Simulation summary

[DFT-r2SCAN] Mg3BN3 in P63/m: bandgap pressure coefficient αP = 35.5 meV/GPa, computed dE_g/d ln V = -4.98 eV, computed hydrostatic deformation potential of the lowest direct gap (dE/d ln V) = -4.63 eV, hydrostatic bulk modulus = 140 GPa
[r2SCAN+rVV10] LiNp2Rb3S6 in C2/m: magnitude of ms(Np) with SOC = 2.78 μ_B
[r2SCAN+rVV10] La6SbAs3Te2 in C2/m (remark: metallic, and in good metals electrons carry most of the heat): B/G = 1.75, longitudinal speed of sound = 4.30 km/s, sound velocity vT (shear mode) = 2.45 km/s, vm = 2.72 km/s, characteristic Debye temperature Θ = 256 K, theoretical minimum κL = 0.51 W/(m·K)
[DFT-r2SCAN] C3Cs2O9Pb2 in I2_13: electron occupation of the 5p subshell per cesium atom = 5.9, band center ε_5p − E_VBM of occupied Cs states = -7.59 eV, electron occupation of the 6s subshell per lead atom = 1.9, band center ε_6s − E_VBM of occupied Pb states = -5.43 eV, electron occupation of the 6p subshell per lead atom = 0.9, band center ε_6p − E_VBM of occupied Pb states = -4.14 eV
[DFT-r2SCAN] GaSi3Ti2 in Amm2: electron occupation of the 3d subshell per titanium atom = 3.2, mean energy of the filled titanium 3d states measured from the Fermi level = -2.06 eV, electron occupation of the 4s subshell per gallium atom = 1.1, mean energy of the filled gallium 4s states measured from the Fermi level = -6.90 eV, electron occupation of the 4p subshell per gallium atom = 2.2, mean energy of the filled gallium 4p states measured from the Fermi level = -4.35 eV
[r2SCAN+rVV10] C10H9ClN2O6 in P-1: valence-band separation Ev1 − Ev2 = 0.01 eV
[DFT-r2SCAN] Pd9SbSn2 in P4/mmm: reflectance at a wavelength of 450 nm = 63 %, reflectance at a wavelength of 550 nm = 66 %, reflectance at a wavelength of 633 nm = 68 %, reflectance at a wavelength of 650 nm = 67 %
[DFT-r2SCAN] Ni2Y3Zn in P4/mmm: cell volume per atom = 20.2 Å3/atom